First-principles data

Formula & Symmetry & System & Functional & Result & measured \\
\hline
Zr2CuAs4 & P-4m2 & - & MACE-MPA-0 (machine-learned potential) & lowest optical phonon at the zone centre (negative if imaginary) 82.61 cm⁻¹ & - \\
wurtzite aluminum nitride & - & shear strain of +2.25% between the [0001] and [11-20] directions & r²SCAN+D3(BJ) & lowest optical phonon at the zone centre (negative if imaginary) 249.2 cm⁻¹; mean electronic relative permittivity 4.189; long-wavelength refractive index (mean over directions) 2.047 & unstrained AlN (P63mc): electronic permittivity = 4.6; unstrained AlN (wurtzite, P63mc): refractive index = 2.2 (300 K) \\